DFT results

[r2SCAN] ScCuIn [F-43m]: volume per atom = 20.3 Å³ per atom
[MACE-MPA-0 (machine-learned potential)] KTlS [#156] (remark: without LO-TO splitting): highest-frequency Γ mode without LO–TO splitting = 189 cm^-1